First-principles data

Calculations on the reaction MoO2Br2 → MoBr* + O* + O* + Br* (in which further bonds part too) on bare (110) face of molybdenum (1.12 nm² surface unit cell) with RPBE//r2SCAN+rVV10 (remark: not checked against measurements; other bonds change too) yield a reaction energy to the adsorbed products relative to the separated reactants (annealed surface) of -3.84 eV. With r2SCAN+rVV10//rev-vdW-DF2, we obtain for WCl5 in C2/m (remark: not checked against measurements; open d shells are described poorly without a U) a ΔHf of -1.1 eV/atom. Experimentally, WCl5 (C2/m) has a formation enthalpy of -123 kcal/mol (298 K). Calculations on a freestanding nanowire (growth direction [111], diameter 0.44 nm) of ZrN in Fm-3m (10-atom Zr5N5 repeat unit, axial transport at 300 K) with PBEsol on rescaled r2SCAN geometries (remark: not checked against measurements; gapped, so only thermal carriers conduct and the value is very unsure) yield a Sharvin conductance of 0.0080 G₀, a G_ballistic/A of 0.0041 ×10¹⁵ S/m², a bulk-normalized ballistic conductance per area of 0.0035 and a ratio of electrical conductivity to that of the bulk for a common constant relaxation time of 0.0002. With optB88-vdW//rev-vdW-DF2, we obtain for the reaction Ta((CH3)3CN)(N(CH3)2)3* → Ta(CH3C(CH2)(CH3)N)(N(CH3)2)3* + H* on Si-terminated TaSi2(10-12) (remark: this method puts whole depositions too far uphill) a ΔE of reaction with adsorbates at infinite separation of -0.23 eV. Calculations on N2O adsorbed on Si(111), with one H on each top Si atom (coverage 0.87 per nm², reacted: split into N2 (unbound) and O (on Si), 1 N-O bond opened) with r2SCAN+rVV10 (remark: not checked against measurements; other products may be lower) yield a reactive adsorption energy from the gas (negative if exothermic) of -3.70 eV. With r²SCAN, we obtain for the Σ49 (853)[-111] symmetric tilt grain boundary in bcc W (remark: this method missed its lab check) a grain boundary energy per unit area of 2.480 J/m2 and a V_exc/A of 0.26 Å. With PBEsol on r2SCAN geometries, we obtain for a single Na impurity in carbon-doped silicon oxide (SiCOH) with 25% CH2 bridging (charge 0 e, most stable site in each amorphous cell, cell-averaged) (remark: not checked against measurements; the glass is a bond-switching model; charge or spin leaves the guest in some cells) an E_sol vs. bulk Na of 0.81 eV and a solution energy relative to a free Na atom of -0.34 eV. With GGA-PBEsol, we obtain for Zr2Ga3 in Fdd2 (r2SCAN-relaxed structure, c < a < b) a resistivity–mean free path product for transport along a, constant-λ approximation of 23.3 ×10⁻¹⁶ Ω m², a ρ₀λ product along b (constant mean free path approximation) of 27.2 ×10⁻¹⁶ Ω m², a (ρ₀λ)_c, constant mean free path of 13.6 ×10⁻¹⁶ Ω m² and a ρλ product (constant mean free path, from the direction-averaged conductivity) of 19.5 ×10⁻¹⁶ Ω m². With HSE06 + Boltzmann transport with a constant relaxation time, we obtain for Ta3AlC2 MAX phase (r2SCAN-relaxed structure) (remark: the same calculation in r2SCAN missed its lab check on Hall coefficients for a constant mean free path; this method found a gap on its coarse mesh, which may be false) a low-field Hall coefficient R0 for H ∥ a at T = 295 K of 3.45 ×10⁻¹⁰ m³/C, an ordinary part of the weak-field Hall coefficient at 295 K for H//c (RH < 0 if electron-like) of -70.1 ×10⁻¹⁰ m³/C and a directional mean of the ordinary Hall coefficient for ωcτ ≪ 1 at 295 K (RH < 0 for electrons) of -21.1 ×10⁻¹⁰ m³/C. Calculations on an isolated 1.75 nm thick (0001) slab of MoP in P-6m2 (thickness 11 atomic layers, two Mo-terminated surfaces, plus an ordered top-side O adlayer, areal density 5.5 at./nm², T = 300 K, I ∥ [11-20]) with r²SCAN (remark: not checked against measurements) yield a ballistic conductance per unit width at E − EF = -0.2 eV of 11.3 G₀/nm, a ballistic conductance per unit width at E − EF = -0.1 eV of 10.7 G₀/nm, a ballistic conductance per unit width at E − EF = +0.1 eV of 11.0 G₀/nm and a ballistic conductance per unit width at E − EF = +0.2 eV of 11.2 G₀/nm. With r2SCAN+rVV10, we obtain for the TaC(100)-supported Rh_3 cluster (bare support) (most favorable adsorption geometry found, cluster unreacted with the surface) (remark: this method missed its lab check) an Eb = [n E_adatom/slab − E_cluster/slab − (n − 1) E_slab]/n of 0.44 eV, an energy cost of splitting off one atom as an isolated adatom of 0.68 eV, a formation energy per atom relative to the bulk metal of 0.62 eV and a cluster binding energy per atom with respect to atoms in vacuum (> 0 if bound) of 5.16 eV. With LC-ωPBE-D3(BJ)/SMD//B3LYP-D4, we obtain for the H3PO4-assisted aqueous reaction Si(NHSiH3)(OSiH3)(OH)-NHSiH3 + H2O (Si–N cleavage, Si oxynitride cluster model) (with 3 extra explicit water molecules and 1 M etchant, via an associative route) (remark: this method missed its lab check; the change with temperature is unreliable; ωB97M-V's Si-N barriers are far below those from measured etch rates) a log10 of the Eyring rate constant per bond (s⁻¹) at 80 °C and 1 M etchant of 3.5 and a log10 of the Eyring rate constant per bond (s⁻¹) at 160 °C and 1 M etchant of 3.1. With RPBE//rev-vdW-DF2, we obtain for the reaction CCCC* → 2 C2* on Si-terminated CoSi2(111) (remark: the surface itself rearranges) an activation energy (Ea) relative to the adsorbed reactant state of 0.60 eV. Calculations on the gas-phase reaction AsH3 + HF → AsH2F + H2 with ωB97M(2)//PBE0-D3(BJ) yield a ΔrH(298 K) of 23.6 kJ mol⁻¹. With r²SCAN, we obtain for Au on the Hf site (Au_Hf) in ordered Hf0.5Zr0.5O2 in Pc (ferroelectric orthorhombic phase with alternating (001) planes of Hf and Zr, q = -3) (remark: such values missed their lab check) an initial-state O 1s core-level shift ΔEB with respect to the perfect crystal for the atom at 2.1 Å from the defect centre of 0.05 eV, an initial-state O 1s core-level shift ΔEB with respect to the perfect crystal for the atom at 2.3 Å from the defect centre of 0.12 eV, an oxygen 1s initial-state core-level shift (CLS) in binding energy with respect to the pristine crystal, for the one atom with the lower value among 2 inequivalent types 2.4 Å from the center of the defect of -0.94 eV, an initial-state ΔEB(O 1s) w.r.t. perfect crystal (one atom at r = 2.4 Å from defect center, higher-valued of 2 site types at this r) of -0.83 eV, an initial-state O 1s core-level shift ΔEB with respect to the perfect crystal for the atom at 2.6 Å from the defect centre of -0.89 eV and an initial-state O 1s core-level shift ΔEB with respect to the perfect crystal for the atom at 2.8 Å from the defect centre of -0.92 eV. Calculations on FE o-phase ZrO2 (Pca2_1) containing clusters of adjacent substitutional Y atoms (12.5% of cations) and compensating O vacancies (3.12% of O sites) (at zero stress, Zr28Y4O62 supercell without domain walls, tensor axes: 1 long axis, 3 along P (P = 0 in fluorite)) with HSE (remark: not checked against measurements; the polar phase is strongly distorted) yield a C11 of 316 GPa, a C22 of 399 GPa, a C33 of 397 GPa, a C23 of 135 GPa, a C13 of 99 GPa and a C12 of 125 GPa. Calculations on gaseous Ru(dmpd) (name: (2,4-dimethylpentadienyl)ruthenium) with ωB97M-V//ωB97X-D3(BJ) yield a ΔE for cation relaxation from the neutral equilibrium structure of -0.19 eV and an anion relaxation energy (E_relaxed − E_neutral geometry) of -0.11 eV. With r²SCAN, we obtain for a B–H defect pair (B_Ga–H_i) in wurtzite GaN in P63mc (charge +1, atom: N with 1 B at 1.52 Å and 3 Ga at 2.03 to 2.05 Å, 1.5 Å from the defect) a ground-state Bader charge of N of -1.82 e and a change in N Bader charge relative to the perfect crystal of -0.21 e. Calculations on an O atom (bonded to 1 In and 3 Zn; 3.90 Å from the defect) at an O vacancy holding one H (charge +1; as H on metal; the missing O was bonded to 1 In, 1 Ga and 1 Zn; nearest metals Ga at 1.8 Å, Zn at 2.1 Å, In at 2.4 Å, Zn at 3.0 Å and Ga at 3.5 Å) in amorphous InGaZnO4 with r²SCAN (remark: not checked against measurements; a learned potential made the glass; includes a lasting rearrangement of the glass; without the cell's charged background, about 0.2 eV higher per unit of positive charge; with the core hole its sign may differ) yield an O 1s BE shift (initial state only) vs. mean O BE of the defect-free film of -0.21 eV and an O 1s binding energy shift without final-state effects, relative to the same atom in the absence of the defect of 0.26 eV. With scalar-relativistic CCSD(T), we obtain for a two-atom system of uncharged Li and F in free space (lowest potential curve found, separated-atom asymptote set to zero) (remark: not checked against measurements) an energy relative to the separated atoms at R = 0.05 Å of 5698.5 eV, an energy relative to the separated atoms at R = 0.07 Å of 3667.3 eV, an energy relative to the separated atoms at R = 0.2 Å of 690.8 eV, an energy relative to the separated atoms at R = 0.25 Å of 433.2 eV, an energy relative to the separated atoms at R = 0.3 Å of 285.1 eV and an energy relative to the separated atoms at R = 0.35 Å of 196.1 eV. With B2GP-PLYP-D3(BJ)//ωB97X-D3(BJ), we obtain for dissociative ionization of gaseous InFCl2 into InCl2 + F⁺ + 2 e⁻ by electron impact (remark: not checked against measurements) a thermochemical threshold Eth(0 K) of 21.77 eV. With transition-state theory on optB88-vdW//r2SCAN+rVV10 (no better than guessing on published processes), we obtain for the initial uptake of bis(cyclopentadienyl)ruthenium after the inhibitor aniline (100 Pa; a layer with a one-molecule gap in each cell wherever it stays) on bare TiN(100) compared with a-Si3N4 terminated by 4.3 NH2 and 4.3 NH groups per nm² (at 10 Pa precursor) (remark: r2SCAN+rVV10 missed its lab check on sticking probabilities; first steps on ideal surfaces, not a film's selectivity; one patch of a glass that a learned potential made; the limits are for a further step that takes 1 s or no time; the slab has a lower form; this approach missed its lab check on selectivity; uptake on TiN(100) is rough) a lower-bound log₁₀ uptake-rate ratio, TiN(100)/Si3N4, at 250 °C of 17.4 and an upper limit of log10 of the uptake rate on TiN(100) over that on Si3N4 at 250 °C of 18.5. Calculations on the pre-reaction complex for the gas-phase abstraction reaction GeCl2 + H → GeCl + HCl (in the doublet electronic state) with r2SCAN-D4//ωB97X-D3(BJ) (remark: not checked against measurements) yield a relative enthalpy at 298 K (vs. separated reactants) of -154.6 kJ mol⁻¹. Calculations on the aqueous half-reaction [MoO2(H2O)4]²⁺ + H⁺ + e⁻ ⇌ [MoO(OH)(H2O)4]²⁺ with r2SCAN-D4/SMD//B3LYP-D4 with 12 explicit outer waters (remark: the method's mean absolute error on like measurements is 0.30 V) yield a standard electrode potential relative to the standard hydrogen electrode (SHE) of -0.01 V.